Calculated properties

Crystal; Symmetry; Method; Result
C₈H₁₇N₅O₂; P1̄; r2SCAN+rVV10; average electron effective mass 8.20 m0
C₃CuTi₄; P6₃/mmc; r2SCAN; "real part of the dielectric function at 633 nm 3.4; imaginary part of the dielectric function at 633 nm 19"